At the rigid-ion Morse (force field) level, a (1 0 0) slab of rutile GeO$_{2}$ (11.2 Å thick film) shows a surface formation energy of 2.1 J m-2.

At the CHGNet 0.3.0 (machine-learned potential) level, a (0 1 0) slab of orthorhombic ordered NbAs$_{0.5}$P$_{0.5}$ [Imm2] (5.1 Å thick film) shows a surface formation energy of 1.6 J m-2.